Calculated properties

gaseous SnMe3(OSiH3), name: trimethyl(siloxo)tin
functional: ωB97M-V//ωB97X-D3(BJ)
remark: not checked against measurements; the ion is at best metastable; a dipole-bound anion wouldn't show in this basis
adiabatic electron affinity (AEA): -0.07 eV

monoclinic O$_2$Zr [P2$_1$/c, no. 14], $\mathrm{V_{Zr}}$–$\mathrm{H_{i}}$ center, most favourable atomic arrangement for each defect charge
functional: HSE06
remark: not checked against measurements
formation energy change ΔE$_{form}$ at the VBM for defect charge -3 and a -1.5% hydrostatic change in cell volume: 120 meV
formation energy change ΔE$_{form}$ at the VBM for defect charge -3 and a +1.5% hydrostatic change in cell volume: -96 meV
formation energy at -2% (001) biaxial strain relative to the unstrained crystal, charge state -3, Fermi level at the valence band maximum: 436 meV
formation energy at +2% (001) biaxial strain relative to the unstrained crystal, charge state -3, Fermi level at the valence band maximum: -376 meV
change in defect formation energy at -1% strain under uniaxial stress along [100], charge state -3, Fermi level at the VBM: 139 meV
change in defect formation energy at +1% strain under uniaxial stress along [100], charge state -3, Fermi level at the VBM: -145 meV

low-density a-InGaZnO$_4$ (ρ = 5.24 g/cm³), O atom (of a hydroxyl; neighbours Ga at 1.89 Å (which has 4 O), Zn at 2.02 Å (4 O); H at 0.973 Å; 0.97 Å from the defect) at interstitial H (charge +1; as a hydroxyl; nearest metals Ga at 2.4 Å, Zn at 2.5 Å, Ga at 2.7 Å, Ga at 3.4 Å and Zn at 3.5 Å), 1 eV line broadening, absolute energy scale set by the measured peak of ZnO
functional: LAK with a full core hole on r²SCAN geometries
remark: not checked against measurements; a learned potential made the glass
O K-edge XAS peak cross-section (1st of 3 peaks): 1.24 Mb
O K-edge XAS peak cross-section (peak 2 of 3): 1.20 Mb
O K-edge NEXAFS cross section at the 3rd of 3 maxima: 0.43 Mb

B19 AuCd, b is the shortest and c the longest lattice vector
functional: RPBE + Boltzmann transport with electron-phonon scattering
remark: the same calculation in r2SCAN missed its lab check on Hall coefficients for a constant mean free path; may not be converged
ordinary Hall effect (OHE) coefficient in a weak a-axis magnetic field at 295 K (negative for electrons): -0.185 ×10⁻¹⁰ m³/C
ordinary low-field Hall coefficient R$_H$ for B ∥ b at 295 K (negative for electrons): -0.144 ×10⁻¹⁰ m³/C
ordinary Hall coefficient R$_0$ in the low-field limit (T = 295 K, H ∥ c, negative for electrons): -0.004 ×10⁻¹⁰ m³/C
directionally averaged low-field Hall coefficient R$_0$ at T = 295 K: -0.111 ×10⁻¹⁰ m³/C
295 K Hall mobility calculated from directional means (phonon scattering only): 1.1 cm²/(V s)

amorphous In-Ga-Zn-O (In:Ga:Zn = 1:4:1), Zn atom (neighbours O at 1.98, 2.02, 2.07, 2.09 and 2.26 Å; nearest metal Zn at 2.87 Å; 4.93 Å from the defect) at an O vacancy (charge +1; the missing O was bonded to 1 In and 2 Ga; nearest metals In at 1.4 Å, Ga at 1.8 Å, Ga at 3.2 Å, Ga at 3.3 Å and Ga at 3.4 Å)
functional: LAK on r²SCAN geometries
remark: not checked against measurements; a learned potential made the glass; the isotropic part lacks core polarization; this form is never the stable one in HSE06
a$_{iso}$(⁶⁷Zn): 12.9 MHz
zinc-67 principal hyperfine parameter A of smallest magnitude: 12.0 MHz
principal ⁶⁷Zn hyperfine coupling constant of intermediate magnitude: 12.2 MHz
⁶⁷Zn HFC tensor principal value of greatest magnitude: 14.5 MHz

aqueous-phase conversion of [Mo(H$_2$O)$_6$]³⁺ to [MoF(H$_2$O)$_5$]²⁺ by coordination of F⁻ and loss of H$_2$O
functional: PBE0-D3(BJ)/SMD//B3LYP-D4 with no outer waters
remark: the same calculation in ωB97M-V/SMD missed its lab check; the method's mean absolute error on like measurements is 8.8 log units
log10 K$_{assoc}$ at T = 25 °C: 22.1

amorphous InZnO_x (In/Zn = 1/2), O atom (bonded to 2 In and 2 Zn; 3.39 Å from the defect) at an O vacancy holding one H (charge +1; as H on metal; the missing O was bonded to 2 In and 2 Zn; nearest metals Zn at 2.0 Å, Zn at 2.1 Å, In at 2.1 Å, In at 2.4 Å and Zn at 3.4 Å)
functional: r2SCAN
remark: not checked against measurements; a learned potential made the glass; without the cell's charged background, about 0.2 eV higher per unit of positive charge; with the core hole its sign may differ
O 1s BE shift (initial state only) vs. mean O BE of the defect-free film: 0.21 eV
ΔE$_B$(O 1s, initial state) with respect to the same site in the defect-free cell: 0.09 eV

Mo(EtBz)2/H$_2$O thermal ALD process for Mo on Mo(110), doses: 10 Pa for 2 s then 100 Pa for 10 s, with 5 s purges, PhEt: ethylbenzene
functional: a mean-field microkinetic model on optB88-vdW//rev-vdW-DF2 (worse than guessing on published processes)
remark: this model missed its lab check; the model has no sink for the precursor's carbon, so any that stays limits growth; saturation is unsure, as dense layers rebuild the surface; no growth of Mo, with solid MoO2 favoured; that may be false, as this functional puts deposition too far uphill
net Mo growth per cycle at 100 °C: 0.00 atoms/nm²

otherwise clean Ge(001)-2×1 having one P atom as dimer partner of the first atom, reaction H* + H* → H2(g) (recombinative desorption) at neighbouring atoms of two dimers in one row (Ge-H and Ge-H), 2.56 nm² supercell
functional: r²SCAN+rVV10
d(H–H) at the TS (bond formed): 0.94 angstrom
R(Ge-H) in the transition-state geometry, shorter of the two bonds broken: 1.93 angstrom
transition-state interatomic distance of the Ge–H bond broken in the reaction, larger of two values: 1.93 angstrom
lower bound on the magnitude of the imaginary frequency at the transition state: 234 cm-1

dissociative electron capture by gaseous WHF$_4$ to give WHF$_3$ + F⁻
functional: CCSD(T)//ωB97X-D3(BJ)
remark: not checked against measurements
thermochemical threshold E$_{th}$(0 K): 1.54 eV

wurtzite ZnO co-doped with Na (4.17% of cation sites) and Sc (4.17% of cation sites), stress-free, Zn$_{44}$Na$_2$Sc$_2$O$_{48}$ SQS supercell, one configuration
functional: r²SCAN+rVV10
crystal volume per cation-sublattice site: 23.79 Å^3
unit-cell c/a ratio: 1.599
average internal parameter u: 0.3821

NiSi [Pnma, no. 62], randomly located carbon interstitial defects (C_i), 6.2 per 100 host sites, initial site from a DFT search, static lattice, directionally averaged
functional: LDA + Kubo-Greenwood on PBEsol geometries
remark: not checked against measurements; the interstitials may not be on their most stable site; another site could change it twofold or more; a cell changed shape, which a film might not allow; not fully relaxed
electrical resistivity in the T → 0 limit: 140 μΩ·cm
residual electrical resistivity normalized by defect concentration: 22 μΩ cm per % of sites